Computed values

Crystal & Space group & Case & Theory & Remark & Result \\
\hline
Fe & Im-3m & Ta on Fe's site at the 1/2⟨111⟩ edge dislocation, Burgers vector 1/2⟨111⟩, line along ⟨112⟩, glide plane (110), one defect per 7.0 Å of line & RPBE & - & distance between Ta and its closest neighboring atom at the core 2.54 Å; q_Löwdin(Ta) at the dislocation core -0.14 e; core-centre distance of the minimum-energy site 1.5 Å; excess Voronoi volume of its most stable site in the clean dislocation core 16.6 % \\
additional tantalum atom in the amorphous Al$_2$O$_3$ matrix & - & charge 0, mean over cells' lowest sites & DFT-r2SCAN & this method missed its lab check; a learned potential made the glass & shortest interatomic distance from Ta 1.95 Å \\
SiC & F$\bar{4}$3m & Ta substituting for Si at an undissociated screw dislocation, Burgers vector 1/2⟨110⟩, line along ⟨110⟩, core structure: glide set, reconstructed with a double period, one defect per 12.3 Å of line & DFT-r2SCAN & - & distance between tantalum and its closest atom in the bulk, charge +1 2.02 Å; Löwdin partial charge of Ta in the bulk for the +1 charge state 1.25 e \\